First-principles data

| Crystal | Theory | Remark | Reaction energy (each species adsorbed separately) [eV] |
|---|---|---|---|
| I-transfer step from adsorbed RhI$_3$ to the Rh(111) surface, RhI$_3$* → RhI$_2$* + I* | r2SCAN+rVV10//rev-vdW-DF2 | this method puts whole depositions too far uphill; the slab's lower magnetic state isn't used | -0.05 |